crystal	space group	functional	V/N [Å³/atom]
Cd₂Pb₄I₁₁Br	No. 6	r2SCAN+rVV10	39.3